r2SCAN meta-GGA run on PbZrO3 (Pbam), Cd on Zr's site finished: number of singly occupied orbitals in the -1 charge state = 1, number of singly occupied orbitals in the -2 charge state = 0.0
r2SCAN+rVV10 run on Al2SbAs (P-4m2), Mg on Al's site, an ordered alloy finished: number of singly occupied orbitals in the 0 charge state = 1, number of singly occupied orbitals in the -1 charge state = 0.0
r2SCAN meta-GGA run on ZrSiO4 (I41/amd), Nb on Zr's site (remark: the spin is unsure) finished: number of singly occupied orbitals in the +1 charge state = 0.0, number of singly occupied orbitals in the 0 charge state = 1
r2SCAN meta-GGA run on HfZrO4 (P21), Sr on Zr's site, an ordered alloy finished: number of singly occupied orbitals in the +2 charge state = 0.0, number of singly occupied orbitals in the 0 charge state = 0.0, number of singly occupied orbitals in the -1 charge state = 1, number of singly occupied orbitals in the -2 charge state = 0.0